Calculations on HfPt3Te8 (C2/m) with r2SCAN+rVV10 (remark: doubtful: it relaxed to a cell whose proportions differ from the given one's by over 8%) yield a bulk modulus of 31 GPa.